formula  symmetry  system  functional  remark  result
4H-carborundum  -  vacancy-H pair (V_{Si}–Hᵢ), at the h site of Si, total magnetic moment 2 μ_B for q = -1 and 1 μ_B for q = -2, metastable configuration for q = -2  HISS  the spin is unsure; this method missed its lab check  E(-1/-2) - E_VBM 2.61 eV; E_CBM - E(-1/-2) 1.07 eV
rhombohedral Bi2Se3  R-3m  Cl on Se's site, on the 6c site with 3 Bi neighbours at a mean 2.85 Å  r²SCAN+rVV10 with HSE06 band edges + a hydrogenic model with r²SCAN's band mass  spin-orbit coupling matters here, and is left out; this method missed its lab check  E(+1/0) - E_VBM 0.81 eV; E_CBM - E(+1/0) 0.00 eV
monoclinic ZrO2  P21/c  interstitial C  r²SCAN with HSE06 band edges  a lower state may be missing; the host's gap may be too narrow  E(+1/-2) - E_VBM 3.53 eV; E_CBM - E(+1/-2) 1.67 eV
GaAl₃P₄  P4̄3m, No. 215  Ag-on-Ga substitution, ordered alloy  r²SCAN with HSE06 band edges + a polaron self-interaction correction  less sure for a partly filled d or f shell; may be too deep  E(-1/-2) - E_VBM 1.38 eV; E_CBM - E(-1/-2) 0.92 eV
cubic strontium titanium trioxide  Pm3̄m, No. 221  Ag-on-Sr substitution  r²SCAN with HSE06 band edges  less sure for a partly filled d or f shell; the host's gap is unsure; this method missed its lab check  E(+3/+1) - E_VBM 0.63 eV; E_CBM - E(+3/+1) 2.71 eV; E(+1/-1) - E_VBM 0.79 eV; E_CBM - E(+1/-1) 2.54 eV
monoclinic HfO2  P21/c  N on O's site next to Nb on Hf's site, in its lowest form at each charge  DD-r²SCAN  its two charges lie on unlike sites or axes; not checked against measurements  E(0/-1) - E_VBM 4.74 eV; d(E_T − E_V)/dp, 0/-1 level 24 meV/GPa; pressure coefficient of E_C − ε(0/-1) -16 meV/GPa
luzonite Ga₃AlAs₄  -  Ca-on-Al substitution, ordered alloy  r²SCAN with HSE06 band edges + a polaron self-interaction correction  not converged with the cell's size; may be too deep; this method missed its lab check  E(0/-1) - E_VBM 0.32 eV; E_CBM - E(0/-1) 1.35 eV
corundum (aluminum(III) oxide)  -  Zn-vacancy pair (Zn_{Al}–V_{Al}), energetically preferred configuration in each charge state  HSE06  the pair may not be bound; its two charges lie on unlike sites or axes; not checked against measurements  E(-2/-3) - E_VBM 1.94 eV; d(E_T − E_V)/dp, -2/-3 level 14 meV/GPa; pressure coefficient of E_C − ε(-2/-3) 37 meV/GPa
C-type scandium sesquioxide  -  Pd-on-Sc substitution, substitutional site 8a, coordination number 6 with O ligands, mean bond length at the site 2.12 Å  G0W0 from r²SCAN + r²SCAN relaxation energies  less sure for a partly filled d or f shell; a charge may not be stable; the host's gap may be too narrow; not converged with the cell's size; not checked against measurements  E(-2/-3) - E_VBM 4.67 eV
tetragonal barium metatitanate  P4mm, No. 99  Au-on-Ba substitution  r²SCAN with HSE06 band edges  the perfect host is probably unstable at 0 K; spin-orbit coupling matters here, and is left out; less sure for a partly filled d or f shell; the host's gap is unsure; this method missed its lab check  E(+1/-1) - E_VBM 1.77 eV; E_CBM - E(+1/-1) 1.54 eV
hafnium zirconate  Pc, No. 7  Sc-H pair (Sc_{Hf}–Hᵢ), total magnetic moment 1 μB for q = -1 and 0 μB for q = -2  DD-r²SCAN  one charge is never the lowest (negative U)  E(-1/-2) - E_VBM 3.34 eV; E_CBM - E(-1/-2) 2.99 eV
interstitial O in amorphous Ga-Zn oxide (Ga:Zn = 1:5)  -  at a site where it rests at charge 0 as a peroxide ion, with O bonded to Zn at 1.93 Å, Zn at 2.08 Å, and O bonded to Zn at 1.94 Å, Zn at 1.98 Å  HSE06 (relaxed in HSE06)  a learned potential made the glass; not checked against measurements, and a related check on crystals missed; one site in one model; includes a lasting rearrangement of the glass; a lower form of another sort isn't counted  E(-1/-2) - E_VBM 0.53 eV
Al₂SbAs  P4̄m2, No. 115  Fe-on-Al substitution, ordered alloy  DD-RSH-CAM  spin-orbit coupling matters here, and is left out; may be too deep; less sure for a partly filled d or f shell; this method missed its lab check  E(0/-1) - E_VBM 0.46 eV; E_CBM - E(0/-1) 0.97 eV
1T-hafnium(IV) sulfide  -  Bi-on-S substitution  HSE06  spin-orbit coupling matters here, and is left out; not checked against measurements  E(+3/+1) - E_VBM 0.94 eV; E_CBM - E(+3/+1) 0.93 eV
MgZnSe₂  P4̄m2, No. 115  Bi-on-Zn substitution, ordered alloy  DD-RSH-CAM  spin-orbit coupling matters here, and is left out  E(+1/0) - E_VBM 2.65 eV; E_CBM - E(+1/0) 1.10 eV; E(0/-1) - E_VBM 3.11 eV; E_CBM - E(0/-1) 0.65 eV
orthorhombic perovskite lead(II) zirconate  Pbam, No. 55  Ag-on-Zr substitution  G0W0 from r²SCAN + r²SCAN relaxation energies  less sure for a partly filled d or f shell; the host's gap is unsure; not converged with the cell's size; not checked against measurements  E(0/-1) - E_VBM 0.51 eV; E(-1/-2) - E_VBM 1.00 eV; E(-2/-3) - E_VBM 1.10 eV
interstitial Mo in amorphous GeSe  -  mean of per-cell minimum-energy sites  r²SCAN+rVV10 on r²SCAN geometries  not checked against measurements; a learned potential made the glass; charge or spin leaves the guest in some cells; inside a band  E(+5/+4) - E_VBM -0.24 eV; E(+4/+3) - E_VBM -0.17 eV
diamond-cubic Ge  Fd-3m  B on Ge's site next to S on Ge's site, net spin 0 μB at charge +1 and 1 μB at charge 0  r2SCAN  this method missed its lab check  E(+1/0) - E_VBM 0.17 eV; E_CBM - E(+1/0) 0.27 eV
interstitial Au in amorphous HfO₂  -  mean of per-cell minimum-energy sites  HSE06 on r²SCAN geometries  not checked against measurements; a learned potential made the glass  E(+3/+1) - E_VBM 1.32 eV; E(+1/-1) - E_VBM 3.32 eV
In₃AlAs₄  P4̄3m, No. 215  K-on-Al substitution, ordered alloy  r²SCAN+rVV10 with HSE06 band edges + a polaron self-interaction correction  spin-orbit coupling matters here, and is left out; may be too deep; a charge may not be stable  E(-1/-2) - E_VBM 0.72 eV; E_CBM - E(-1/-2) 0.32 eV
rutile SnO2  P42/mnm  Au on Sn's site, in its lowest form at each charge  r2SCAN  not checked against measurements  E(+1/0) - E_VBM 1.15 eV; d(E_T − E_V)/dp, +1/0 level 20 meV/GPa; pressure coefficient of E_C − ε(+1/0) 34 meV/GPa
indium gallium zinc oxide  P2/m, No. 10  Al-vacancy pair (Al_{Ga}–V_{Ga}), cation-ordered structure, total magnetic moment 1 μB for q = -2 and 0 μB for q = -3, metastable configuration at q = -3  DD-r²SCAN  -  E(-2/-3) - E_VBM 2.40 eV; E_CBM - E(-2/-3) 1.69 eV
α-molybdenum(IV) telluride  -  Sc-on-Mo substitution  HSE06  less sure for a partly filled d or f shell; not checked against measurements  E(0/-1) - E_VBM 0.41 eV; E_CBM - E(0/-1) 0.80 eV; E(-1/-2) - E_VBM 0.78 eV; E_CBM - E(-1/-2) 0.43 eV
bixbyite diindium trioxide  Ia3̄, No. 206  Zn-Zn pair (Zn_{In}–Zn_{In}), energetically preferred configuration in each charge state  HSE06  the pair may not be bound; its two charges lie on unlike sites or axes; not checked against measurements  E(0/-2) - E_VBM 1.70 eV; d(E_T − E_V)/dp, 0/-2 level 3 meV/GPa; pressure coefficient of E_C − ε(0/-2) 35 meV/GPa
CaF2  Fm-3m  Au on Ca's site  G0W0 from r²SCAN + r²SCAN relaxation energies  spin-orbit coupling matters here, and is left out; less sure for a partly filled d or f shell; the host's gap may be too narrow; not converged with the cell's size; not checked against measurements  E(+1/0) - E_VBM 3.62 eV; E(0/-1) - E_VBM 5.75 eV
interstitial Ge atom in sp²-bonded a-BN  -  mean of per-cell minimum-energy sites  HSE06 on r²SCAN geometries  not checked against measurements; the glass is a bond-switching model; the guest binds to a flaw of the glass in some cells  E(+2/0) - E_VBM 1.21 eV
wurtzite gallium mononitride  P6₃mc, No. 186  Fe-N pair (Fe_{Ga}–Nᵢ), energetically preferred configuration in each charge state  r2SCAN  not checked against measurements  E(0/-1) - E_VBM 2.30 eV; d(E_T − E_V)/dp, 0/-1 level -3 meV/GPa; pressure coefficient of E_C − ε(0/-1) 38 meV/GPa
diamond cubic elemental silicon  -  Sn-Zn pair (Sn_{Si}–Zn_{Si}), total magnetic moment 1 μB for q = -1 and 0 μB for q = -2  DD-r²SCAN  -  E(-1/-2) - E_VBM 0.92 eV; E_CBM - E(-1/-2) 0.22 eV
an extra Ni atom in amorphous Y2O3  -  mean over cells' lowest sites  r²SCAN+rVV10 on r²SCAN geometries  not checked against measurements; a learned potential made the glass  E(+3/+2) - E_VBM 0.40 eV; E(+2/+1) - E_VBM 1.75 eV; E(+1/0) - E_VBM 2.58 eV
zincblende indium monophosphide  F4̄3m, No. 216  C-C pair (C_{P}–C_{P}), energetically preferred configuration in each charge state  DD-r²SCAN  the pair may not be bound  E(+2/-2) - E_VBM 0.76 eV; d(E_T − E_V)/dp, +2/-2 level -59 meV/GPa; pressure coefficient of E_C − ε(+2/-2) 147 meV/GPa
w-aluminium nitride  -  Li-Y pair (Li_{Al}–Y_{Al}), energetically preferred configuration in each charge state  HSE06  not checked against measurements  E(-1/-2) - E_VBM 1.91 eV; d(E_T − E_V)/dp, -1/-2 level 9 meV/GPa; pressure coefficient of E_C − ε(-1/-2) 34 meV/GPa
substitutional Nb on the N site (Nb_N) in freestanding monolayer h-BN  -  -  HSE06  such values missed their lab check  E(+2/+1) - E_VBM -1.26 eV; (+2/+1) charge transition level relative to the vacuum level -7.82 eV